Simulation summary

rhombohedral niobium gallium carbide (Nb₂GaC) [R3̄m] by SevenNet-0 (machine-learned potential) → B0 158 GPa
K5AuP2 [R-3m] by PBEsol → B0 22 GPa